DFT (r2SCAN) predicts that SrTa2Ir2 (space group I4/mmm) has an unscreened plasma frequency of 3.94 eV, an RMS Fermi velocity of 4.83 ×10⁵ m/s, a ρ0λ product of 16.3 ×10⁻¹⁶ Ω m², a smallest intraband plasma frequency of 2.94 eV, a largest principal plasma frequency of 4.36 eV and a ρλ along the most favorable axis of 13.8 ×10⁻¹⁶ Ω m².
DFT (r2SCAN) gives AgPd3Ca2Ge4 (space group P-4m2) an unscreened plasma frequency of 5.25 eV, an RMS Fermi velocity of 6.79 ×10⁵ m/s, a ρ0λ product of 12.5 ×10⁻¹⁶ Ω m², a smallest intraband plasma frequency of 3.86 eV, a largest principal plasma frequency of 5.82 eV and a ρλ along the most favorable axis of 9.96 ×10⁻¹⁶ Ω m².
DFT (r2SCAN) predicts that Au3InGe (space group P21/m) has an unscreened plasma frequency of 5.41 eV, an RMS Fermi velocity of 8.19 ×10⁵ m/s, a ρ0λ product of 14.4 ×10⁻¹⁶ Ω m², a smallest intraband plasma frequency of 4.98 eV, a largest principal plasma frequency of 5.73 eV and a ρλ along the most favorable axis of 13.1 ×10⁻¹⁶ Ω m².
DFT (r2SCAN) gives ThCoGe (space group Cmcm) an unscreened plasma frequency of 2.74 eV, an RMS Fermi velocity of 3.04 ×10⁵ m/s, a ρ0λ product of 21.1 ×10⁻¹⁶ Ω m², a smallest intraband plasma frequency of 2.53 eV, a largest principal plasma frequency of 2.90 eV and a ρλ along the most favorable axis of 19.5 ×10⁻¹⁶ Ω m².